DFT results

Calculations on a defect pair of nitrogen at the oxygen position and silver at the zinc position in ZnO (charge +3, spin 1/2, about Cs symmetry, nucleus: O with 1 N at 1.23 Å, 1.23 Å from the atom with the most spin) with r2SCAN on HSE06 geometries (remark: in a test radical the isotropic part was over 25% off the all-electron value) yield an isotropic ¹⁷O hyperfine constant A_iso of -42.7 MHz and a ¹⁷O dipolar hyperfine coupling T (A∥ = a_iso + 2T) of -44.3 MHz.

Calculations on a defect pair of tungsten at the hafnium position and silicon at the hafnium position in monoclinic HfO2 (space group No. 14) (charge -2, spin 1, about C1 symmetry, nucleus: O with 1 Si at 1.67 Å and 2 Hf at 2.11 to 2.19 Å, 4.43 Å from the atom with the most spin) with DD-PBE0 on HSE06 geometries (remark: may be spin-contaminated) yield an isotropic ¹⁷O hyperfine constant A_iso of 31.6 MHz, a ¹⁷O dipolar hyperfine coupling T (A∥ = a_iso + 2T) of 4.41 MHz, a ¹⁷O NQCC of -3.28 MHz and an integrated spin magnetization in the atom's Voronoi volume of -0.053 electrons.

Calculations on a defect pair of silicon at the aluminum position and nitrogen at the oxygen position in alpha-Al2O3 (charge -1, spin 1/2, about C1 symmetry, nucleus: O with 3 Al at 1.79 to 1.91 Å, 2.37 Å from the atom with the most spin) with DD-PBE0 on HSE06 geometries (remark: this charge is never the stable one) yield an isotropic ¹⁷O hyperfine constant A_iso of -82.1 MHz, a ¹⁷O dipolar hyperfine coupling T (A∥ = a_iso + 2T) of -9.80 MHz, a ¹⁷O NQCC of 2.75 MHz and an integrated spin magnetization in the atom's Voronoi volume of 0.074 electrons.

With hybrid DFT (HSE06), we obtain for Ga on Hf's site next to a vacancy of O in HfZrO4 (space group Pc) (polar orthorhombic phase, Hf and Zr in alternate (001) planes, charge +2, spin 1/2, on the O site with 2 Hf and 1 Zr at a mean 2.11 Å, about C1 symmetry, nucleus: O with 2 Zr at 2.13 to 2.45 Å and 2 Hf at 2.18 to 2.25 Å, 2.79 Å from the atom with the most spin) an isotropic ¹⁷O hyperfine constant A_iso of -6.23 MHz, a ¹⁷O dipolar hyperfine coupling T (A∥ = a_iso + 2T) of -5.46 MHz, a ¹⁷O NQCC of -1.68 MHz, a quadrupole asymmetry parameter of 0.77, an integrated spin magnetization in the atom's Voronoi volume of 0.028 electrons and a Ns↑ − Ns↓ in the atom's PAW sphere of 0.001 electrons.

With r2SCAN on HSE06 geometries, we obtain for a defect pair of a fluorine interstitial and niobium at the zirconium position in monoclinic ZrO2 (space group No. 14) (charge -2, spin 1, about C1 symmetry, nucleus: O with 2 Zr at 2.01 to 2.03 Å and 1 Nb at 2.10 Å, 2.1 Å from the atom with the most spin) (remark: in a test radical the isotropic part was over 25% off the all-electron value) an isotropic ¹⁷O hyperfine constant A_iso of 0.13 MHz and a ¹⁷O dipolar hyperfine coupling T (A∥ = a_iso + 2T) of 0.98 MHz.

With hybrid DFT (HSE06), we obtain for a defect pair of an oxygen substitutional and an oxygen substitutional in C (space group No. 227) (charge +1, spin 1/2, about Cs symmetry, nucleus: O with 2 C at 1.40 Å, part of the defect, 2.03 Å from the atom with the most spin) an isotropic ¹⁷O hyperfine constant A_iso of -214 MHz, a ¹⁷O dipolar hyperfine coupling T (A∥ = a_iso + 2T) of -15.1 MHz, a ¹⁷O NQCC of -12.6 MHz, a quadrupole asymmetry parameter of 0.73, an integrated spin magnetization in the atom's Voronoi volume of 0.103 electrons and a Ns↑ − Ns↓ in the atom's PAW sphere of 0.022 electrons.

Calculations on a defect pair of zirconium at the silicon position and sulfur at the oxygen position in alpha-quartz SiO2 (space group No. 154) (charge +1, spin 1/2, about C1 symmetry, nucleus: O with 2 Si at 1.61 to 1.62 Å, 3.24 Å from the atom with the most spin) with r2SCAN on HSE06 geometries (remark: in a test radical the isotropic part was over 25% off the all-electron value) yield an isotropic ¹⁷O hyperfine constant A_iso of -9.24 MHz and a ¹⁷O dipolar hyperfine coupling T (A∥ = a_iso + 2T) of -2.70 MHz.

With hybrid DFT (HSE06), we obtain for molybdenum at the germanium position in rutile GeO2 (space group No. 136) (charge 0, spin 1, about D2h symmetry, nucleus: O with 3 Ge at 1.87 to 1.92 Å, 3.46 Å from the atom with the most spin, mean of 4 alike) an isotropic ¹⁷O hyperfine constant A_iso of -3.20 MHz, a ¹⁷O dipolar hyperfine coupling T (A∥ = a_iso + 2T) of -0.31 MHz, a ¹⁷O NQCC of 8.03 MHz, a quadrupole asymmetry parameter of 0.05, an integrated spin magnetization in the atom's Voronoi volume of 0.004 electrons and a Ns↑ − Ns↓ in the atom's PAW sphere of 0.001 electrons.